Calculated properties

Within rMS-RPBEl, MgMoSe4 (C2/c, no. 15) (ε_biax = -1.5% in the (010) plane) is found to have a density of states within about 0.4 eV of the Fermi level of 0.394 states/eV per atom. NbMoVCrC2 (P4mm) was studied in HSE06, where its density of states within about 0.4 eV of the Fermi level equals 0.433 states/eV per atom and its energy of mixing from NbMoCr2C2 and NbMoV2C2 in the P4mm structure equals -38.16 meV/atom. Within HSE06, Ti2WC2Si (P63mc) is found to have a density of states within about 0.4 eV of the Fermi level of 0.257 states/eV per atom. ScTiZr6Cu4 (I4mm, no. 107) was studied in BEEF-vdW, where its density of states within about 0.4 eV of the Fermi level equals 0.761 states/eV per atom. Within PBEsol, IrRhPt10 (C2/m, no. 12) (ε_biax = +1.5% in the (001) plane) is found to have a density of states within about 0.4 eV of the Fermi level of 1.514 states/eV per atom, an energy relative to the unstrained cell of 6.111 meV/atom and a mean in-plane stress, positive in tension of 4.218 GPa. BaZnIn (C2/m) was studied in r2SCAN, where its density of states within about 0.4 eV of the Fermi level equals 0.638 states/eV per atom. Ta3ZrTi2N6 (P4/mmm, no. 123) was studied in HSE06, where its density of states within about 0.4 eV of the Fermi level equals 0.347 states/eV per atom. CrHfAs2 (P-3m1, no. 164) ((0001) biaxial strain, ε∥ = +2%, ε⊥ = 0) was studied in r²SCAN+SOC, where its density of states within about 0.4 eV of the Fermi level equals 0.458 states/eV per atom, its largest spin moment on one atom equals 3.340 μB and its largest orbital moment on one atom, in size equals 0.017 μB. Within PBEsol, ordered LaCu2Zn0.5Hg1.5 (C222, no. 21) is found to have a density of states within about 0.4 eV of the Fermi level of 0.617 states/eV per atom, a shear modulus (Hill average) of 20.24 GPa, a Young's modulus (Hill average) of 56.32 GPa, a highest zone-centre vibration of the computed cell of 230.4 cm⁻¹, an energy of mixing from LaCu2Zn2 and LaCu2Hg2 in the I4/mmm structure of 3.440 meV/atom and a Poisson's ratio (Hill average) of 0.391. ScZr4 (I4/m, no. 87) was studied in HSE06, where its density of states within about 0.4 eV of the Fermi level equals 1.159 states/eV per atom. Within SOGGA, Y3Ag2In (P4/mmm) is found to have a density of states within about 0.4 eV of the Fermi level of 0.825 states/eV per atom. Mg3Cu2ZnO6 (Pm) was studied in LDA, where its density of states within about 0.4 eV of the Fermi level equals 0.167 states/eV per atom. Within PBEsol, AlB2-type YB2 is found to have a density of states within about 0.4 eV of the Fermi level of 0.351 states/eV per atom, a shear modulus (Hill average) of 159.9 GPa, a Young's modulus (Hill average) of 366.6 GPa, an elastic constant C11 of 380.9 GPa, an elastic constant C12 of 46.80 GPa and an elastic constant C13 of 88.62 GPa. CaHfSb2 (Cm, no. 8) was studied in PBEsol, where its density of states within about 0.4 eV of the Fermi level equals 0.311 states/eV per atom and its highest zone-centre vibration of the computed cell equals 194.9 cm⁻¹. ordered MgHfAs0.5P1.5 (Pm, no. 6) was studied in HSE06, where its density of states within about 0.4 eV of the Fermi level equals 0.101 states/eV per atom and its energy of mixing from MgHfAs2 and MgHfP2 in the R-3m structure equals 4.010 meV/atom. ordered TiGe0.5Si1.5 (P4/nmm, no. 129) was studied in AM05, where its density of states within about 0.4 eV of the Fermi level equals 0.803 states/eV per atom.